{"compound": "intermetallic MnPt5", "space_group": "P4/mmm, no. 123", "method": "r2SCAN meta-GGA", "atomic volume [Å³/atom]": 15.1}
{"compound": "intermetallic NiRu3Al4", "space_group": "Im-3m, no. 229", "system": "spin-orbit: if heavy", "method": "isotropic Eliashberg theory in r2SCAN", "T_c (iso. Eliashberg, r2SCAN, incl. any SOC correction) [K]": 0.0}